First-principles data

Task: estimate the transition-state theory on ωB97M-V//r2SCAN+rVV10 result for the reaction O-H* + Hf(NMe2)4 → O-Hf(NMe2)3* + HNMe2 (Hf(NMe2)4 = tetrakis(dimethylamido)hafnium) at a full inhibitor layer of 1,3-dimethylimidazol-2-ylidene (bound by IMe + H* → C5H9N2*; 0.7 per nm²) on a-SiO2 (4.1 OH/nm²) (lateral cell area 1.45 nm², under 10 Pa of gas) (remark: not checked against measurements; from a constrained structure, not a true saddle; one patch of a glass that a learned potential made; the slab has a lower form; with estimated vibrations).
Answer: Arrhenius activation energy at 250 °C, relative to the adsorbed state 0.53 eV, log10 of the first-order rate constant for reaction of the adsorbed species, in s⁻¹, at 250 °C 8.0, common logarithm of the rate coefficient for the reverse process (per second) at 250 °C -2.2 and log10 of the reaction probability per surface collision at 250 °C -1.3

Q: What does ωB97M(2) with measured sublimation enthalpies give for the reaction 1/2 [IrCl3]2(g) + 3/14 Si3H8(g) → Ir(s) + 9/14 SiHCl3(g) + 15/14 HCl(g) (remark: the same calculation in ωB97M-V missed its lab check)?
A: The reaction enthalpy at 298 K is -3.53 eV.